Computed values

According to HSE06, PbGe2O6 [P-31m] (temperature: 300) has a HSE06 κph(300 K) along the crystallographic c axis from the Peierls–Boltzmann equation of 18.71 W/m-K.

According to HSE06, Nd2MgNiO6 [R-3] (temperature: 300) has a HSE06 κph(300 K) along the crystallographic c axis from the Peierls–Boltzmann equation of 2.57 W/m-K.

At the HSE06 level, YZnPO [R-3m] (temperature: 300) shows a HSE06 κph(300 K) along the crystallographic c axis from the Peierls–Boltzmann equation of 6.00 W/m-K.

At the HSE06 level, BaZn2O3 [Cmc2_1] (temperature: 300) shows a HSE06 κph(300 K) along the crystallographic c axis from the Peierls–Boltzmann equation of 3.89 W/m-K.